DFT results

Crystal & Space group & Case & Method & Wavenumber of the lowest-lying optical phonon at the Brillouin zone centre (negative if imaginary) [1/cm] \\
\hline
wurtzite CuCl & - & - & r2SCAN & 43.48 \\
InAlSb2 & P-4m2 & +2.4% uniaxial strain along [001] & PET-MAD-S 1.6+D3(BJ) (machine-learned potential) & 46.86 \\